First-principles data

2H-WSe$_2$ (space group P63/mmc) doped with 2.0×10²¹ cm⁻³ tantalum occupying 12.5% of the tungsten sites, periodically doped bulk layered solid, neutral dopants, cell held at the pristine r2SCAN+rVV10 size and shape, no spin-orbit interaction; TASK on r2SCAN+rVV10 geometries (remark: not checked against measurements); Ta-projected weight of the conduction-band edge: 1.7 %; spin splitting at the bottom of the conduction band (E$_{minority}$ − E$_{majority}$): 0.012 eV